{"compound": "ilmenite-type CuVO3", "space_group": "R-3", "system": "Va_V defect, optimal growth conditions for forming the defect", "method": "r2SCAN with HSE06 band edges", "remark": "further charges may be stable", "formation energy with Fermi level at valence band top (charge -5) [eV]": 6.78}
{"compound": "Nb2NiRuSn2", "space_group": "I-42d", "system": "B_Sn defect, optimal growth conditions for forming the defect", "method": "r2SCAN with HSE06 band edges", "remark": "further charges may be stable", "formation energy with Fermi level at valence band top (charge +1) [eV]": 3.69, "formation energy with Fermi level at valence band top (charge 0) [eV]": 4.02, "formation energy with Fermi level at valence band top (charge -1) [eV]": 4.18}
{"compound": "Lu2WO6", "space_group": "P2_12_12_1", "system": "Zr_Lu defect, 4a (0.01, 0.1, 0.47)", "method": "r2SCAN with HSE06 band edges", "remark": "further charges may be stable", "unpaired electrons (charge +1)": 0.00, "unpaired electrons (charge 0)": 1}
{"compound": "cubic inverse perovskite Ca3GeO", "system": "Ge_i defect, optimal growth conditions for forming the defect", "method": "r2SCAN with HSE06 band edges", "remark": "further charges may be stable", "formation energy with Fermi level in mid gap [eV]": 2.25}
{"compound": "ScInTe3", "space_group": "Cmc21", "system": "(010) surface, ending in Te over Te and In, from the bulk band edges", "method": "r2SCAN+rVV10", "ionization potential [eV]": 5.36}
{"compound": "V12Al3C8", "space_group": "P6_3/mcm", "system": "dilute-limit La incorporation", "method": "r²SCAN", "remark": "it replaces Al; with a chemical potential of -0.76 eV for the replaced atom", "heat of solution from its element [eV]": 2.84}
{"compound": "CuInTe2", "space_group": "I-42d", "system": "F on Te's site, in the growth that favours it most", "method": "r2SCAN+rVV10 with HSE06 band edges", "formation energy with Fermi level at valence band top (charge +1) [eV]": 1.32, "formation energy with Fermi level at valence band top (charge 0) [eV]": 2.09, "formation energy with Fermi level at valence band top (charge -1) [eV]": 2.53, "formation energy with Fermi level at valence band top (charge -2) [eV]": 3.84, "formation energy with Fermi level at valence band top (charge -3) [eV]": 4.94}
{"compound": "TaNi4Pd(1 1 0)", "space_group": "F-43m", "system": "terminated by half a layer of Ni, with TaNi2Pd beneath", "method": "r²SCAN", "outer atoms move out from slab middle (Ni) [Å]": -0.10}